DFT results

formula, case, functional, remark, quadrupole coupling C_Q of ⁷¹Ga [MHz]
a-InGaZnO4, "Ga atom (bonded to 4 O; 3.88 Å from the defect) at interstitial H (charge -1; as H on metal; nearest metals Zn at 1.7 Å, Zn at 1.7 Å, Ga at 2.8 Å, Zn at 3.4 Å and Ga at 3.5 Å)", LAK on r2SCAN geometries, such values missed their lab check; a learned potential made the glass; usually not the lowest form at this charge; includes a lasting rearrangement of the glass, -11.4
a-Ga2O3, "Ga atom (bonded to 4 O at 1.84 to 1.90 Å), quenched structure 3, no defects", HSE06 on r2SCAN geometries, "such values missed their lab check; a learned potential made the glass; the sign means little, as η is near 1", 15.7
amorphous In-Ga-Zn oxide (In:Ga:Zn = 1:3:2), "Ga atom (bonded to 4 O; 3.58 Å from the defect) at interstitial H (charge +1; as a hydroxyl; nearest metals Zn at 2.5 Å, In at 2.7 Å, Zn at 2.8 Å, Ga at 3.0 Å and Zn at 3.0 Å)", LAK on r2SCAN geometries, such values missed their lab check; a learned potential made the glass, 8.4